{"compound": "LiTiO2", "space_group": "I41/amd", "method": "r2SCAN meta-GGA", "compression modulus [GPa]": 174}